Computed values

According to G₀W₀@r²SCAN (with r²SCAN's spin-orbit coupling added), Mg2ZnTe3 (Cmc21) has a calculated minimum direct band gap (G0W0+SOC) of 3.30 eV and a calculated G0W0+SOC direct–fundamental gap difference of 0.00 eV.

According to DFT-r2SCAN, ErTl (Pm-3m) has a density of 11.79 g/cc, a formation energy ΔE_cp relative to the most competing phases of 24 meV atom⁻¹ and an electronic DOS g(E_F) of 0.72 per eV per atom.

At the DFT-r2SCAN level, Co2Er3Ge4 (C2/m) shows a density of 9.23 g/cc, a formation energy ΔE_cp relative to the most competing phases of 5 meV atom⁻¹ and an electronic DOS g(E_F) of 0.46 per eV per atom.

At the r²SCAN+rVV10 level, the (01-12) surface of Sc5SbTe4 (R-3m) shows a vacuum work function of 3.8 eV.

According to r²SCAN+rVV10, the (010) surface plane of KLuTe3Zn (Cmcm) has an ionisation energy of 3.4 eV.

According to DFT-r2SCAN, Ag4Ba5Mg4 (I4/m) has a calculated energy band gap of 0.0 eV.

At the BEEF-vdW level, Nb5O9Sr2 (P4/mmm) shows a calculated energy band gap of 0.0 eV.

At the r²SCAN's bands fitted to HSE06's (with spin-orbit coupling) level, IrTe6Cl3 (R-3c) shows a HSE06 band gap of the underlying bands, including spin–orbit coupling of 1.28 eV.

At the DD-r²SCANH with spin-orbit coupling level, Hf2SeS5 (Pm) shows an excess of the smallest direct bandgap over the fundamental bandgap at the DD-r2SCANH level of 0.17 eV.

At the DFT-HSE06 level, AlBCu2Se4 (I-4) shows a highest zone-centre vibrational wavenumber from HSE06, excluding the LO shift of 568 cm^-1, an integrated molar absorption coefficient of the strongest IR line at the HSE06 level of 658 km/mol per formula unit, a ΣI_IR/V (all modes, HSE06) of 12.45 km/mol per Å³, a fraction of the total IR intensity in the strongest line (HSE06) of 34 % and a frequency ω of the mode with the highest IR intensity at the HSE06 level of 568 cm^-1.

At the DFT-HSE06 level, Mg2NbN3 (C2/m) shows a calculated lowest direct bandgap of 2.23 eV, a density of 4.92 g/cc and a formation energy ΔE_cp relative to the most competing phases of 18 meV atom⁻¹.

At the DFT-r2SCAN level, Ca3Ge2P4 (P21/c) shows a largest principal value of the r2SCAN BTE lattice thermal conductivity tensor at 300 K of 5.54 W m-1 K-1.

At the DFT-PBEsol level, the (0001) surface plane of Cd2Na (P6/mmm) shows a vacuum work function of 2.7 eV.

According to DFT-r2SCAN, Hf4N6U (Cmcm) has a magnetization M of 0.0 μB per atom.

At the r²SCAN+DMFT at 600 K with a fixed double counting level, B4Co4ThY (P4/mmm) (remark: with mostly assumed scattering) shows a paramagnetic PF (DMFT, 600 K) of 0.0 μW/(cm K²) and a paramagnetic DMFT electronic thermal conductivity at 600 K of 28.0 W m-1 K-1.

At the DFT-HSE06 level, CaCdSeS (P3m1) shows a calculated energy band gap of 1.7 eV.